First-principles data

crystal  space group  method  volume dependence of the magnetic moment, ∂ln m/∂ln V  inverse volume compressibility [GPa]
CoTi₂Se₄  C2/m, monoclinic  r²SCAN  1.18  70.8
Ni₉Zn₂Sb  P4/mmm, tetragonal  r²SCAN  1.28  190
Fe2MnGe  P4/mmm  r²SCAN  0.74  163
BiGaCrO₅  C2/c, monoclinic  r²SCAN+U  0.15  106
La₆ZnBi₂  P6̄2m, hexagonal  r²SCAN+rVV10  0.55  44.5
MnCoSn4  I4/m  r²SCAN  1.04  73.5
La₂CoIr₃Si₄  P4̄m2, tetragonal  r²SCAN  2.42  138
CsCl-type GdRh  -  r²SCAN  0.27  109
Ba₆AlSb₂  P6̄2m, hexagonal  r²SCAN+rVV10  3.68  22.0
Sc₂Zr  C2/m, monoclinic  r²SCAN  0.48  66.8
Sc₅Co₂PtIn₂  P4/mbm, tetragonal  r²SCAN  4.15  91.6
TiVNi₆  P6̄m2, hexagonal  r²SCAN  2.30  222